Calculated properties

With HSEsol, we obtain for an ultrathin sheet of S2W (two layers, turned 180°, S over W) a conduction band minimum below the vacuum level of 3.8 eV.
Calculations on Co2Fe [P-6m2] with LDA yield an electronic DOS in a window of about ±0.4 eV centered on the Fermi energy of 1.467 states/eV per atom, a degree of spin polarisation around EF of -19.01 % and a maximum local spin moment of 2.033 μ_B.
Calculations on an ultrathin sheet of HfSSe (two layers, turned 180°, S over S) with PBE0@PBE yield a theoretical direct band gap of 3.235 eV.
Calculations on Heusler Co2MnSb with PW91 yield an electronic DOS in a window of about ±0.4 eV centered on the Fermi energy of 0.456 states/eV per atom, a degree of spin polarisation around EF of 7.48 % and a maximum local spin moment of 3.377 μ_B.
Calculations on BrCs2I [P4/mmm] (1 + 1 superlattice) with PBEsol yield a mass per unit volume of 4.622 g/cm³, an average nearest-neighbour interatomic distance of 3.806 Å, a unit-cell edge length a of 6.211 Å, a c of 4.401 Å, an average distance d_avg from I to the 8 nearest atoms of 3.806 Å and an average distance d_avg from Br to the 8 nearest atoms of 3.806 Å.
Calculations on C8HfTiY2 [Pmmm] (1 + 1 superlattice) with PBE yield an electronic DOS in a window of about ±0.4 eV centered on the Fermi energy of 0.227 states/eV per atom.
Calculations on RbAgY2F8 [P21/m] (2 + 2 superlattice) with LDA yield an average volume per atom of 15 A^3/atom.
Calculations on As4CdHg [F222] (1 + 1 superlattice) with PET-OMAD-S (machine-learned potential) yield a bulk modulus B of 39 GPa.
Calculations on an ultrathin sheet of Bi2SeTe2 (two layers, parallel, Te over Te) with PBE (remark: doubtful) yield a conduction band minimum below the vacuum level of 5.1 eV.
Calculations on Ge4SSeTe2 [Pm] with rev-vdW-DF2 yield an average volume per atom of 25 A^3/atom.
Calculations on an ultrathin sheet of S2V (two layers, parallel, S over S) with PBEsol yield an electronic DOS in a window of about ±0.2 eV centered on the Fermi energy of 0.690 states/eV per atom.
With PBEsol, we obtain for 211 MAX phase AlCTi2 an average volume per atom of 14 A^3/atom.
Calculations on HfVRe [Imma] with PBEsol yield an average volume per atom of 16 A^3/atom.
With AM05, we obtain for FLi2 [P-3m1] a formation enthalpy of -1.9 eV per atom.
With PBE, we obtain for Sc2TaVAl2As2 [Pm] (2 + 2 superlattice) an average volume per atom of 17 A^3/atom.
With PBE+D3(BJ), we obtain for an ultrathin sheet of S2Sn (two layers, parallel, S over Sn) a VBM depth below vacuum of 6.7 eV.